Simulation summary

* clean TiN(100), RuO4 adsorbed on a full inhibitor layer of methanesulfonic acid (bound by MeSO3H → CH3SO3* + ½ H2; 5.6 per nm²), 1.78 nm² supercell, gas pressure 10 Pa: transition-state theory on optB88-vdW//r2SCAN+rVV10 (remark: not checked against measurements; its electronic state is in doubt; the adsorbed precursor is ionized, so this holds only at about one per cell; with estimated vibrations) log10 of the equilibrium fractional coverage by the intact molecule at 250 °C, ignoring reactions -5.0
* amorphous SiO$_2$ with 4.1×10¹⁴ OH/cm², (tert-butylimido)tris(dimethylamido)tantalum adsorbed on a full inhibitor layer of (dimethylamino)trimethylsilane (bound by SiMe3(NMe2) + H* → SiC3H9* + C2H7N; 2.8 per nm²), less one molecule per cell,, 1.45 nm² supercell, gas pressure 10 Pa: transition-state theory on rev-vdW-DF2//r2SCAN+rVV10 (remark: not checked against measurements; one patch of a glass that a learned potential made; the slab has a lower form; with estimated vibrations) log10 of the equilibrium fractional coverage by the intact molecule at 250 °C, ignoring reactions -10.2
* amorphous HfO$_2$ with 6.7×10¹⁴ OH/cm², tetraisopropoxohafnium adsorbed on a full inhibitor layer of aniline (bound by aniline + OH* → C6H6N* + H2O; 4.2 per nm²), less one molecule per cell,, 1.19 nm² supercell, gas pressure 10 Pa: transition-state theory on ωB97M-V//r2SCAN+rVV10 (remark: not checked against measurements; crowded by its periodic images; one patch of a glass that a learned potential made; with estimated vibrations) log10 of the equilibrium fractional coverage by the intact molecule at 250 °C, ignoring reactions -4.7
* bare Ru(0001) slab, hydridodimethylaluminium adsorbed, 1.01 nm² supercell, gas pressure 10 Pa: transition-state theory on optB88-vdW//r2SCAN+rVV10 (remark: not checked against measurements) log10 of the equilibrium fractional coverage by the intact molecule at 250 °C, ignoring reactions 0.0
* bare W(110) slab, tetrakis(dimethylamido)hafnium adsorbed on a full inhibitor layer of (tert-butyl)(dimethylamino)dimethylsilane (bound by SiMe2(tBu)(NMe2) → SiC8H20N* + ½ H2; 2.0 per nm²), less one molecule per cell,, 1.48 nm² supercell, gas pressure 10 Pa: transition-state theory on optB88-vdW//r2SCAN+rVV10 (remark: not checked against measurements; with estimated vibrations) log10 of the equilibrium fractional coverage by the intact molecule at 250 °C, ignoring reactions -9.4
* bare Cu(111) slab, HfCl4 adsorbed on a full inhibitor layer of imidazole (bound by imidazole → C3H3N2* + ½ H2; 6.1 per nm²), 1.48 nm² supercell, gas pressure 10 Pa: transition-state theory on r2SCAN+rVV10 (remark: not checked against measurements; with estimated vibrations) log10 of the equilibrium fractional coverage by the intact molecule at 250 °C, ignoring reactions -9.0
* amorphous Al2O3 with 7.2 OH per nm², carrying the product of O-H* + RuCpEt(CO)2 → O-RuEt(CO)2* + CpH, H2 adsorbed, 1.11 nm² cell, gas at 10 Pa: transition-state theory on r2SCAN+rVV10 (remark: not checked against measurements; one patch of a glass that a learned potential made; the precursor's own reaction is doubtful; the slab has a lower form) log10 of the equilibrium fractional coverage by the intact molecule at 250 °C, ignoring reactions -7.6